Calculated properties

1. cubic Na3PSe4 (space group I-43m), Sb substituting for Se, 1 in 16: PBEsol substitutional energy 2.13 eV